amorphous InGaZnO$_4$ (a-InGaZnO$_4$), Zn atom (bonded to 4 O; 3.61 Å from the defect) at an O vacancy (charge 0; the missing O was bonded to 3 In and 1 Zn; nearest metals In at 1.3 Å, In at 2.1 Å, Zn at 2.2 Å, In at 2.9 Å and Ga at 3.0 Å) | HSE06 on r2SCAN geometries (remark: such values missed their lab check; a learned potential made the glass; the sign means little, as η is near 1) | ⁶⁷Zn quadrupolar coupling constant C_Q -11.9 MHz
amorphous indium zinc oxide with an atomic In:Zn ratio of 1:3, Zn atom (bonded to 4 O; 3.68 Å from the defect) at an O vacancy (charge +2; the missing O was bonded to 1 In and 3 Zn; nearest metals Zn at 2.0 Å, Zn at 2.3 Å, In at 2.6 Å, Zn at 2.7 Å and Zn at 3.3 Å) | r2SCAN (remark: such values missed their lab check; a learned potential made the glass) | ⁶⁷Zn quadrupolar coupling constant C_Q 30.5 MHz | quadrupolar asymmetry 0.64